- marcasite-type MnSb2, spin-paired calculation: r²SCAN volume 20.6 A^3/atom
- BiLa2Pt2 (P4/mbm, No. 127): r²SCAN volume 25.5 A^3/atom
- LiRuSnZn (F-43m, No. 216): r²SCAN volume 15.1 A^3/atom
- AlCsSe2 (C2/c, No. 15): r²SCAN volume 34.8 A^3/atom
- K2O4Ru (Pnma, No. 62): r2SCAN+rVV10 volume 17.3 A^3/atom
- CdHf3 (Pm-3n, No. 223): r²SCAN volume 21.3 A^3/atom
- C6N4Cl4 (C2/m): r2SCAN+D4 volume 16.1 A^3/atom
- CuFe2KO4 (Pc, No. 7): r²SCAN volume 14.8 A^3/atom
- CsI3Mg (P6_3/mmc, No. 194): r2SCAN+rVV10 volume 40.1 A^3/atom
- F5GaMn (C2/c, No. 15): r2SCAN+U+rVV10 volume 12.6 A^3/atom
- BaU2Te6 (Immm): GGA-PBE volume 34.5 A^3/atom
- CuF6KPd (Pmmm, No. 47): r²SCAN volume 14.3 A^3/atom
- CsRb2Bi (Fm-3m): HSE volume 47.4 A^3/atom
- LiFeO2 (I-42d): GGA-PBE volume 11.1 A^3/atom
- F4K2Pd (C2/m, No. 12): r2SCAN+rVV10 volume 16.6 A^3/atom
- CsKCoO3 (Ama2): r2SCAN+U volume 20.0 A^3/atom